{"compound": "rearranged a-Si3N4 slab with NH2 and NH species", "system": "one impact of a neutral 25 eV Cl atom, incident along the normal, on a line that passes 1.12 Å from N 4.2 Å below the top and 0.41 Å from Si 5.2 Å below the top, slab at 0 K", "method": "r²SCAN molecular dynamics", "remark": "not checked against measurements; one trajectory, not a mean; a learned potential made the glass", "relaxed vertical depth of the Cl left in or on the host, below its highest atom, negative above [Å]": 1.3, "distance from the Cl that stays to the nearest H atom (after relaxing) [Å]": 2.25, "number of the slab's bonds left broken between the atoms that remain, after relaxing": 0.00, "post-relaxation number of new bonds between the remaining slab atoms": 0.00}